When MoSi2 [I4/mmm] (C11b structure, in compression along [001], other stresses relaxed) is calculated with RPBE (remark: past the first instability in r2SCAN), the true compressive stress (at 30% compressive strain) is 391.7 GPa.
When Cu [Fm-3m] (in compression along [100], other stresses relaxed) is calculated with GGA-PBEsol, the true compressive stress (at 0.8% compressive strain) is 0.68 GPa, the true compressive stress (at 2% compressive strain) is 1.57 GPa, the true compressive stress (at 4% compressive strain) is 2.77 GPa, the true compressive stress (at 6% compressive strain) is 3.57 GPa, the true compressive stress (at 8% compressive strain) is 3.90 GPa and the true compressive stress (at 8.6% compressive strain) is 3.93 GPa.
We ran GGA-PBEsol on cubic Al [Fm-3m, No. 225] (compressive loading in the [100] direction, uniaxial stress state) and found that its true compressive stress (at 11.3% compressive strain) is 8.27 GPa, its true compressive stress (at 12% compressive strain) is 8.22 GPa, its true compressive stress (at 12.5% compressive strain) is 7.96 GPa, its true compressive stress (at 13% compressive strain) is 7.54 GPa and its true compressive stress (at 14% compressive strain) is 6.35 GPa.
When Rh [Fm-3m] (in compression along [111], other stresses relaxed) is calculated with GGA-PBEsol (remark: past the first instability in r2SCAN), the true compressive stress (at 18% compressive strain) is 61.1 GPa.
When LiTaO3 [R3c] (LiNbO3-type structure, in compression along [10-10], other stresses relaxed) is calculated with RPBE (remark: past the first instability in r2SCAN), the true compressive stress (at 18% compressive strain) is 43.6 GPa, the true compressive stress (at 20% compressive strain) is 49.4 GPa, the true compressive stress (at 20.5% compressive strain) is 49.5 GPa and the true compressive stress (at 20.8% compressive strain) is 49.1 GPa.
We ran RPBE on TiN [Fm-3m] (in compression along [100], other stresses relaxed) and found that its true compressive stress (at 0.8% compressive strain) is 4.23 GPa, its true compressive stress (at 2% compressive strain) is 11.3 GPa, its true compressive stress (at 4% compressive strain) is 24.9 GPa, its true compressive stress (at 6% compressive strain) is 42.2 GPa, its true compressive stress (at 8% compressive strain) is 63.2 GPa and its true compressive stress (at 10% compressive strain) is 88.5 GPa.
When cubic NiAl intermetallic [Pm-3m, No. 221] (compressive loading in the [111] direction, uniaxial stress state) is calculated with r²SCAN (remark: past the first instability in r2SCAN), the true compressive stress (at 24% compressive strain) is 234.6 GPa, the true compressive stress (at 26% compressive strain) is 276.8 GPa, the true compressive stress (at 28% compressive strain) is 324.7 GPa and the true compressive stress (at 30% compressive strain) is 382.5 GPa.
We ran GGA-PBEsol on rhombohedral aluminum oxide Al<sub>2</sub>O<sub>3</sub> [R-3c, No. 167] (corundum crystal structure, unconfined compression parallel to [10-10], other σ<sub>ij</sub> = 0) and found that its true compressive stress (at 12% compressive strain) is 62.3 GPa, its true compressive stress (at 14% compressive strain) is 76.0 GPa, its true compressive stress (at 16% compressive strain) is 90.9 GPa and its true compressive stress (at 18% compressive strain) is 107.1 GPa.
We ran RPBE on hexagonal N<sub>4</sub>Si<sub>3</sub> [P6<sub>3</sub>/m, No. 176] (β-Si<sub>3</sub>N<sub>4</sub>-type phase, compressive loading in the [2-1-10] direction, remaining stresses relaxed to zero) (remark: the structure may change to another form before the highest stress) and found that its true compressive stress (at 20% compressive strain) is 43.1 GPa, its true compressive stress (at 22% compressive strain) is 45.6 GPa, its true compressive stress (at 24% compressive strain) is 47.8 GPa and its true compressive stress (at 26% compressive strain) is 49.5 GPa.
We ran GGA-PBEsol on monoclinic hafnium oxide HfO<sub>2</sub> [P2<sub>1</sub>/c, No. 14] (baddeleyite phase, a < b < c, β = 100°, uniaxial compression along [001], all other stress components relaxed) (remark: the structure may change to another form before the highest stress; past the first instability in r2SCAN) and found that its true compressive stress (at 20% compressive strain) is 47.9 GPa, its true compressive stress (at 22% compressive strain) is 63.0 GPa, its true compressive stress (at 24% compressive strain) is 72.5 GPa, its true compressive stress (at 25% compressive strain) is 73.4 GPa, its true compressive stress (at 26% compressive strain) is 72.1 GPa and its true compressive stress (at 27% compressive strain) is 73.5 GPa.
When Mo [Im-3m] (in compression along [100], other stresses relaxed) is calculated with RPBE, the true compressive stress (at 0.8% compressive strain) is 2.99 GPa, the true compressive stress (at 2% compressive strain) is 7.81 GPa, the true compressive stress (at 4% compressive strain) is 16.2 GPa, the true compressive stress (at 6% compressive strain) is 24.8 GPa, the true compressive stress (at 8% compressive strain) is 32.4 GPa and the true compressive stress (at 10% compressive strain) is 36.4 GPa.
When cubic cobalt silicide CoSi<sub>2</sub> [Fm-3m, No. 225] (fluorite phase, compressive loading parallel to [110], uniaxial stress condition) is calculated with GGA-PBEsol (remark: past the first instability in r2SCAN), the true compressive stress (at 22% compressive strain) is 14.4 GPa.
When cubic indium phosphide InP [F-43m, No. 216] (compressive loading in the [111] direction, uniaxial stress state) is calculated with r²SCAN, the true compressive stress (at 23.1% compressive strain) is 18.9 GPa, the true compressive stress (at 24% compressive strain) is 18.8 GPa and the true compressive stress (at 26% compressive strain) is 18.3 GPa.
When monoclinic gallium oxide Ga<sub>2</sub>O<sub>3</sub> [C2/m, No. 12] (prototype: β-Ga2O3, cell: b < c < a, beta = 104°, compression ∥ [010], other σ<sub>ij</sub> = 0) is calculated with RPBE (remark: past the first instability in r2SCAN), the true compressive stress (at 12% compressive strain) is 39.2 GPa, the true compressive stress (at 14% compressive strain) is 48.1 GPa and the true compressive stress (at 14.4% compressive strain) is 49.0 GPa.
When hexagonal aluminum nitride AlN [P6<sub>3</sub>mc, No. 186] (WZ, [0001] compression, other σ<sub>ij</sub> = 0) is calculated with r²SCAN, the true compressive stress (at 0.8% compressive strain) is 2.74 GPa, the true compressive stress (at 2% compressive strain) is 6.61 GPa, the true compressive stress (at 4% compressive strain) is 12.3 GPa, the true compressive stress (at 6% compressive strain) is 16.4 GPa, the true compressive stress (at 8% compressive strain) is 18.2 GPa and the true compressive stress (at 8.6% compressive strain) is 18.2 GPa.
We ran GGA-PBEsol on tetragonal tungsten silicide WSi<sub>2</sub> [I4/mmm, No. 139] (C11b-type, [110] compression, transverse and shear stresses relaxed) and found that its true compressive stress (at 12% compressive strain) is 74.0 GPa and its true compressive stress (at 14% compressive strain) is 86.1 GPa.